Q: What does r2SCAN+rVV10 give for C₉H₁₃Cl₂N₃O₄PtS (P-1, #2)?
A: The occupation n_3p per Cl atom is 5.5 and the centroid of the occupied Cl 3p PDOS (E_VBM = 0) is -2.26 eV.

Q: What does r²SCAN give for BiPd₁₂Sn₃ (P4/mmm, #123)?
A: The occupation n_6s per Bi atom is 1.7, the normalized first moment of the occupied Bi 6s projected density of states about E_F is -11.50 eV, the occupation n_6p per Bi atom is 2.9 and the normalized first moment of the occupied Bi 6p projected density of states about E_F is -4.83 eV.

Q: What does r2SCAN+rVV10 give for AcIN₂Np (P2₁/m, #11)?
A: The occupation n_5f per Np atom is 3.9, the centroid of the occupied Np 5f PDOS (E_VBM = 0) is -1.08 eV, the occupation n_2p per N atom is 3.7, the centroid of the occupied N 2p PDOS (E_VBM = 0) is -2.90 eV, the occupation n_5p per I atom is 5.2 and the centroid of the occupied I 5p PDOS (E_VBM = 0) is -4.39 eV.

Q: What does r2SCAN+rVV10 give for KScGeBr6 (P-31c)?
A: The occupation n_4p per Br atom is 5.4 and the centroid of the occupied Br 4p PDOS (E_VBM = 0) is -2.05 eV.

Task: estimate the r2SCAN+rVV10 result for AgCuGaInTe₄ (I-4, #82).
Answer: occupation n_5p per In atom 1.7, occupation n_4s per Ga atom 1.2, centroid of the occupied Ga 4s PDOS (E_VBM = 0) -7.45 eV, occupation n_4p per Ga atom 1.9, occupation n_5s per Te atom 1.7 and centroid of the occupied Te 5s PDOS (E_VBM = 0) -11.63 eV

Q: What does r²SCAN give for BaGa₆Rh (P4/mmm, #123)?
A: The occupation n_5p per Ba atom is 5.9, the normalized first moment of the occupied Ba 5p projected density of states about E_F is -13.37 eV, the occupation n_4d per Rh atom is 8.4, the normalized first moment of the occupied Rh 4d projected density of states about E_F is -2.45 eV, the occupation n_4s per Ga atom is 1.1 and the normalized first moment of the occupied Ga 4s projected density of states about E_F is -6.40 eV.

Q: What does r²SCAN give for B₂Ir₃Sm (P6/mmm, #191)?
A: The occupation n_5d per Sm atom is 2.2, the normalized first moment of the occupied Sm 5d projected density of states about E_F is -3.37 eV, the occupation n_5d per Ir atom is 7.8, the normalized first moment of the occupied Ir 5d projected density of states about E_F is -3.69 eV, the occupation n_2p per B atom is 2.5 and the normalized first moment of the occupied B 2p projected density of states about E_F is -5.00 eV.

Task: estimate the r2SCAN+rVV10 result for C12H19BiN2O4S (Pc).
Answer: occupation n_3p per S atom 1.2 and centroid of the occupied S 3p PDOS (E_VBM = 0) -6.02 eV

Q: What does r2SCAN+rVV10 give for MnTe₃Y (P2₁/m, #11)?
A: The occupation n_4d per Y atom is 2.0, the occupation n_3d per Mn atom is 5.4, the normalized first moment of the occupied Mn 3d projected density of states about E_F is -3.50 eV, the occupation n_5s per Te atom is 1.8, the normalized first moment of the occupied Te 5s projected density of states about E_F is -11.16 eV and the occupation n_5p per Te atom is 4.6.

Task: estimate the r²SCAN result for Pb(N3)Cl (P21/m).
Answer: occupation n_6s per Pb atom 2.0, centroid of the occupied Pb 6s PDOS (E_VBM = 0) -6.22 eV, occupation n_6p per Pb atom 1.0, centroid of the occupied Pb 6p PDOS (E_VBM = 0) -3.66 eV, occupation n_2p per N atom 3.2 and centroid of the occupied N 2p PDOS (E_VBM = 0) -4.53 eV

Task: estimate the r²SCAN result for HfK₃S₆U₂ (C2/m, #12).
Answer: occupation n_3p per K atom 6.0, normalized first moment of the occupied K 3p projected density of states about E_F -15.58 eV, occupation n_6d per U atom 2.2, occupation n_5f per U atom 3.1, normalized first moment of the occupied U 5f projected density of states about E_F -0.90 eV and occupation n_5d per Hf atom 2.7

Task: estimate the r²SCAN result for NbSnZr₂ (P4/mmm, #123).
Answer: occupation n_5p per Sn atom 2.9 and normalized first moment of the occupied Sn 5p projected density of states about E_F -2.70 eV